DFT results

compound & symmetry & system & functional & theoretical largest Eg near the Fermi energy [eV] & theoretical electronic gap between occupied and empty levels [eV] \\
\hline
SnGeSiN4 & Pm & point defect Sb_Sn (site 1 of 2), 1 of 4 replaced & r2SCAN meta-GGA & 1.405 & 0.000 \\
In2Ga2PAs3 & R3m & point defect Sn_In (next to 3 As and 1 P), 1 of 8 replaced & r2SCAN meta-GGA & 0.367 & 0.000 \\